Simulation summary

Formula & Symmetry & Theory & Remark & Excess enthalpy over a mechanical mixture of Pm-3m ThP and Pm-3m ThAs [meV per atom] \\
\hline
ordered ThAs$_{0.75}$P$_{0.25}$ & No. 229 & GGA-PBEsol & doubtful: the cell and its end members may not have kept one structure & 8.889 \\